Computed values

amorphous InGaZnO4 quenched at 3 K/ps, In atom (bonded to 6 O; 2.64 Å from the defect) at interstitial H (charge +1; as a hydroxyl; nearest metals Zn at 2.4 Å, Zn at 2.4 Å, In at 2.6 Å, Zn at 2.7 Å and In at 2.9 Å)
functional: HSE06 on r2SCAN geometries
remark: such values missed their lab check, which had only other elements; a learned potential made the glass
quadrupole coupling C_Q of ¹¹⁵In: -171 MHz